First-principles data

Compound & Case & Theory & Remark & Work function [eV] \\
\hline
clean TiN(100) & full inhibitor layer of 1,3-diisopropylimidazol-2-ylidene (bound by IiPr → C9H15N2* + ½ H2), 1.78 nm² cell, 1.7 molecules per nm² & r2SCAN+rVV10 & its electronic state is in doubt & 2.09 \\